Calculated properties

[r²SCAN] Ca₂LaCP (P4mm, No. 99), +0.75% (001) biaxial strain: lattice constant a = 4.650 Å, lattice constant c = 5.965 Å, density = 3.374 g/cm³, mean distance to the nearest neighbour = 2.491 Å, shortest distance from La to its first shell of neighbours = 2.249 Å, longest distance from La to its first shell of neighbours = 2.249 Å
[PBEsol+D3] ZnCd₃O₄ (P4̄3m, No. 215), +2.25% strain applied along the [001] axis: volume = 15 Å³ per atom